DFT results

According to r2SCAN, orthorhombic TaVCr (space group Imma, No. 74) has a magnetic moment of 0.00 μB/atom.
At the r2SCAN level, fcc Ir (space group Fm-3m) shows a magnetic moment of 0.00 μB/atom.
At the r²SCAN+rVV10 level, orthorhombic Y2SnSe5 (space group Pbam, No. 55) shows a magnetic moment of 0.00 μB/atom.
At the r2SCAN level, monoclinic Ni4BP (space group P21/m, No. 11) shows a magnetic moment of 0.00 μB/atom.
According to r2SCAN, trigonal CsV(SO4)2 (space group P-3, No. 147) has a magnetic moment of 0.17 μB/atom.
According to r²SCAN+rVV10, tetragonal K2Cd3Te4 (space group P42/mcm, No. 132) has a magnetic moment of 0.00 μB/atom.
According to r2SCAN, rhombohedral Li2CdGe (space group R-3m, No. 166) has a magnetic moment of 0.00 μB/atom.
According to r²SCAN+D4, Hf2NbTe2 (space group I4/mmm) has a magnetic moment of 0.00 μB/atom.